Task: estimate the r²SCAN result for monoclinic Ni2Rh6Zn in C2/c.
Answer: formation energy 0.0 eV per atom

Task: estimate the r2SCAN+rVV10 result for rhombohedral Mo6SrTe8 in R-3.
Answer: interband ε2 (0.5 eV) 12, interband ε2 (0.75 eV) 8.9, interband ε2 (1 eV) 8.4, interband ε2 (1.25 eV) 4.9, interband ε2 (1.5 eV) 5.7 and interband ε2 (2 eV) 9.2

Task: estimate the r²SCAN result for monoclinic CLa4O2S in P2/m.
Answer: field gradient Vzz (C) 0.38 ×10²¹ V/m², field gradient's asymmetry (C) 0.12, field gradient Vzz (S) 0.91 ×10²¹ V/m², field gradient's asymmetry (S) 0.84, quadrupole coupling size (S) 1.53 MHz and highest NQR line (S) 0.851 MHz

Q: What does r²SCAN give for BaZr(IO3)6 in P-1?
A: The electrons per atom (filled shells, Ba 5p) is 6.0, the band centre from the valence band top (filled shells, Ba 5p) is -9.85 eV, the electrons per atom (filled shells, Zr 4d) is 1.7, the band centre from the valence band top (filled shells, Zr 4d) is -3.56 eV, the electrons per atom (filled shells, I 5p) is 2.2 and the band centre from the valence band top (filled shells, I 5p) is -4.85 eV.

Q: What does r²SCAN give for rhombohedral CuMn2NiSb2 in R3m?
A: The bulk modulus is 101 GPa.

Task: estimate the r2SCAN+U result for monoclinic AgCl6MgNi in C2/c.
Answer: volume 22 Å³ per atom

Task: estimate the r²SCAN result for tetragonal Cu3Ge4RhY2 in P-4m2.
Answer: mean Bader charge (Y) 1.74 e, mean Bader charge (Rh) -0.84 e, mean Bader charge (Cu) -0.33 e and mean Bader charge (Ge) -0.41 e

Q: What does r²SCAN give for hexagonal Ge2In3La3Mn in P-62m?
A: The nearest neighbours (Mn–In) is 2.90 Å, the nearest neighbours (In–Ge) is 2.96 Å and the nearest neighbours (La–Mn) is 3.13 Å.

Q: What does r²SCAN give for tetragonal Co2GaGe in P4/mmm?
A: The formation energy is -0.1 eV per atom.

Q: What does r²SCAN give for Ti2NbRh in P4/mmm?
A: The nearest neighbours (Ti–Rh) is 2.70 Å and the nearest neighbours (Ti–Nb) is 2.80 Å.

Q: What does r²SCAN give for orthorhombic Ca3Ge4Rh4 in Immm?
A: The formation energy is -0.8 eV per atom.

Q: What does r²SCAN give for monoclinic AgMnO2 in C2/m?
A: The mean spins with what they induce (Mn) is 3.93 μB.

Task: estimate the r2SCAN+rVV10 result for NH4W(N2H5)S4 in Pnma.
Answer: mean Bader basin volume (W) 15.0 Å³, mean Bader basin volume (N) 13.6 Å³, mean Bader basin volume (H) 3.0 Å³ and mean Bader basin volume (S) 32.2 Å³

Task: estimate the r²SCAN result for tetragonal GaPd3Sn4Sr2 in P-4m2.
Answer: nearest neighbours (Pd–Sn) 2.65 Å, nearest neighbours (Ga–Sn) 2.75 Å and nearest neighbours (Sr–Sn) 3.47 Å

Task: estimate the r²SCAN result for cubic AgCu3O12Ta4 in Im-3.
Answer: electron effective mass 0.60 electron masses

Task: estimate the HSE result for trigonal P2Se6Sn3 in P-3.
Answer: calculated least direct gap 1.01 eV, calculated band gap with spin-orbit coupling 0.26 eV and calculated least direct gap with spin-orbit coupling 0.97 eV